crystal & case & theory & remark & isotropic hyperfine constant a$_{iso}$ of potassium-39 [MHz] & anisotropic ³⁹K hyperfine constant b (A∥ = a + 2b) [MHz] \\
\hline
β-Ga$_{2}$O$_{3}$ & K$_{\mathrm{Ga}}$ defect, charge -1, spin 1/2, on the Ga site with 6 O at a mean 2.00 Å, about C1 symmetry, nucleus: K with 7 O at 2.29 to 2.99 Å, part of the defect, 2.35 Å from the atom with the most spin & PBEsol on HSE06 geometries & this charge is never the stable one; the isotropic part lacks core polarization & 1.27 & 5.73 \\